Interstitial Na in wurtzite GaN (P63mc) (charge +1) was studied in r2SCAN meta-GGA, where its 4th to 6th shortest Na–Ga interatomic distance equals 2.57 Å and its k_stretch(Na–Ga) for the 4th–6th nearest Ga equals 3.6 eV/Å².